Computed values

HSE06-D3(BJ)//r²SCAN+rVV10 gives the reaction [CH3O3S]* + Ru(tmm)(CO)3 → [CH3O3S]Ru(tmm)(CO)2* + CO (Ru(tmm)(CO)3 = tricarbonyl(trimethylenemethane)ruthenium) at a full inhibitor layer of methanesulfonic acid (bound by MeSO3H + OH* → CH3SO3* + H2O; 3.4 per nm²), less one molecule per cell, on a-SiO$_{2}$ slab with 4.1 surface OH per nm² (lateral cell area: 1.45 nm²) (remark: not checked against measurements; an unconfirmed saddle; one patch of a glass that a learned potential made; the slab has a lower form) a transition-state energy (relative to the separated reactants) of 1.17 eV and an activation barrier (from the adsorbed state) of 2.06 eV.
B2GP-PLYP-D3(BJ)//ωB97X-D3(BJ) gives the capture of a free electron by vapor-phase W(CO)$_{5}$(N$_{2}$) with dissociation to W(CO)$_{5}$⁻ + N$_{2}$ (remark: not checked against measurements) a thermochemical threshold energy at 0 K of -1.03 eV.
r²SCAN ΔSCF predicts that carbon substituting for oxygen (C$_{\mathrm{O}}$) in monoclinic zirconia (charge -2, on the O site with 4 Zr at 2.15 to 2.27 Å, atom: Zr with 6 O at 2.09 to 2.30 Å and 1 C at 2.12 Å, 2.1 Å from the defect) (remark: such values missed their lab check, which had only other elements) has a core-level Zr 3d binding-energy shift (relative to the perfect crystal) of -1.50 eV, an initial-state part of the Zr 3d shift (relative to the perfect crystal) of -1.12 eV and a final-state (screening) part of the Zr 3d shift (relative to the perfect crystal) of -0.38 eV.
ωB97M(2) with measured sublimation enthalpies gives the reaction MoO2I2(g) + 2 NH3(g) → Mo(s) + N2(g) + 2 H2O(g) + 2 HI(g) (remark: the same calculation in ωB97M-V missed its lab check) a reaction enthalpy at 298 K of 1.02 eV.
ωB97X-D3(BJ) predicts that gaseous AlH2(OSiMe3)⁺ (doublet, cation of: dihydrido(trimethylsiloxo)aluminium) has a Al-H distance (center to ligand) of 1.564 Å, a Al-O distance of 1.737 Å, a H-Al-H angle of 133 degrees, a smallest H-Al-O angle of 113 degrees and a largest H-Al-O angle of 114 degrees.
r²SCAN (VASP) gives Al-site Ti at the (111) ISF in aluminum phosphide (space group #216) (charge state +1) a Bader charge of Ti (on the site nearest the fault plane) of 1.6 e, a shortest Ti-P distance (on the site nearest the fault plane) of 2.399 Å, a displacement of Ti off its site (on the site nearest the fault plane) of 0.04 Å, a Bader charge of Ti (far from the fault) of 1.6 e, a shortest Ti-P distance (far from the fault) of 2.396 Å and a displacement of Ti off its site (far from the fault) of 0.00 Å.
HSE06 + one-dimensional multiphonon theory gives vanadium substituting for silicon in beta-silicon nitride (overall spin moment 1 μB when the defect charge is 0, 2 μB when it is -1) (remark: other routes probably dominate; depends on where the coupling is taken; such values missed their lab check badly, and real capture can be far faster) a direct multiphonon capture cross-section at 300 K (hole capture at charge -1) of 1.2e-21 cm², a direct multiphonon capture cross-section at 150 K (hole capture at charge -1) of 1.2e-21 cm², a direct multiphonon capture cross-section at 450 K (hole capture at charge -1) of 2.5e-21 cm², a direct multiphonon capture coefficient at 300 K (hole capture at charge -1) of 1.4e-14 cm³/s and an activation energy of the capture cross-section near 300 K (hole capture at charge -1) of 0.03 eV.
LAK on r²SCAN geometries predicts that an O atom (bonded to 2 In and 1 Ga; 3.28 Å from the defect) at an O vacancy (charge +2; the missing O was bonded to 1 In, 1 Ga and 1 Zn; nearest metals In at 1.9 Å, Zn at 2.0 Å, Ga at 2.5 Å, Ga at 3.1 Å and Ga at 3.3 Å) in non-crystalline InGaZnO$_{4}$ formed by cooling at 270 kelvin per picosecond (remark: such values missed their lab check; a learned potential made the glass) has a quadrupole coupling C_Q of ¹⁷O of -4.31 MHz.
transition-state theory on r²SCAN+rVV10 gives the reaction [C6H6N]* + MoOCl4 → Cl* + [C6H6N]MoOCl3 at a full inhibitor layer of aniline (bound by aniline + OH* → C6H6N* + H2O; 4.5 per nm²) on amorphous Al2O3 with 7.2 OH per nm² (1.11 nm² cell, gas at 10 Pa) (remark: not checked against measurements; a higher saddle may lie on the way; from a constrained structure, not a true saddle; in the adsorbed product the ligand only bridges to the surface; one patch of a glass that a learned potential made; the adsorbed precursor is ionized, so this holds only at about one per cell; the constraint may raise the top; the slab has a lower form; with estimated vibrations) a log10 of the net rate per site in s⁻¹, ignoring competing reactions (250 °C) of -26.2, a log10 of the net rate per site in s⁻¹, ignoring competing reactions (400 °C) of -20.5 and a log10 of the net rate per site in s⁻¹, ignoring competing reactions (550 °C) of -16.8.
r²SCAN predicts that an O atom (bonded to 3 In and 1 Zn at 1.99 to 2.28 Å) (the lower in coupling of 2 such) in amorphous phase of In-Ga-Zn-O with 5:1:3 cation stoichiometry (melt-quench model no. 3, without defects) (remark: such values missed their lab check; a learned potential made the glass) has a quadrupole coupling C_Q of ¹⁷O of -2.76 MHz and a field-gradient asymmetry η of 0.32.
HSE06 on r²SCAN geometries gives a 3C-SiC crystal (F-43m) with 1.5×10²¹ arsenic atoms per cubic centimeter incorporated on 3.12% of its silicon sites (periodic neutral impurities, r2SCAN lattice of the undoped host, spin-orbit coupling neglected) (remark: this method missed its lab check) an optical effective mass (undoped host with as many electrons in rigid bands) of 0.362 m_e and a unscreened plasma energy (undoped host with as many electrons in rigid bands) of 2.40 eV.
HSE06-D3(BJ)//r²SCAN+rVV10 gives the reaction BuSH → SBu* + H* (by S-H scission; BuSH = butanethiol) on monoclinic HfO$_{2}$(001) (aminated, bridging NH$_{2}$: 3.8 nm⁻², bridging OH: 3.8 nm⁻²) (lateral cell area: 1.06 nm²) (remark: r2SCAN+rVV10 missed its lab check on barriers; the slab has a lower form) an activation barrier (from the adsorbed state) of 0.25 eV and a transition-state energy (relative to the separated reactants) of -0.70 eV.